| compound | symmetry | method | result |
|---|---|---|---|
| Cr<sub>6</sub>Co<sub>2</sub>CuSe<sub>12</sub> | C2/m | HSE06 | calculated E<sub>g</sub> 0.00 eV |
| SnSc<sub>8</sub>Sb<sub>5</sub> | I-4 | r²SCAN | E<sub>f</sub> -0.97 eV/atom |
| Y3PtAg2In3 | P-62m | r²SCAN | maximum ρλ over the transport axes 39.5 ×10⁻¹⁶ Ω m² |
| PdYbF<sub>6</sub> | R-3 | r²SCAN shifted to the HSE06 gap | calculated absorption edge offset above E<sub>g</sub> 0.15 eV; optical absorption edge at 10 μm⁻¹ (direct transitions only) 2.64 eV; direct absorption coefficient at 589 nm 0.00 per μm; ideal PCE at 0.5 μm absorber thickness (direct transitions only) 10.2 % |